{"formula": "bare W(110)", "case": "surface W atom (bonded to 2 H and 10 W, and to C and Hf of the adsorbate; 0.1 Å above the adsorbate-free surface's top heavy atom) beside reacted HfCp2Cl2 (split into C10H9ClHf (on W), H (on W) and Cl (on W)), coverage 0.88 per nm²", "xc": "PBEsol ΔSCF on r²SCAN+rVV10 geometries", "remark": "its lab check passed, but had no case like this; other products may be lower", "W 4f7/2 core-level binding energy relative to EF (calibrated against one experimental peak) [eV]": 31.42, "XPS chemical shift of W 4f7/2 from the substrate component [eV]": 0.03}